Formula, Space group, Theory, E_form [eV per atom]
Cd2ZnGe, F-43m, PBEsol, 0.21
trigonal TiWN, P3m1, PBEsol, -0.91
orthorhombic ZrNb3C4, Pmmm, r2SCAN, -0.80
tetragonal Ga2AlNAs2, I-4m2, PBEsol, -0.20